Within MACE-MPA-0 (machine-learned potential), AsHfNi6 [#123] (remark: without LO-TO splitting) is found to have a maximum zone-center phonon frequency (no LO-TO splitting) of 234 1/cm.
Within MACE-MPA-0 (machine-learned potential), LaO6Sc2Ti [#146] (remark: without LO-TO splitting) is found to have a maximum zone-center phonon frequency (no LO-TO splitting) of 576 1/cm.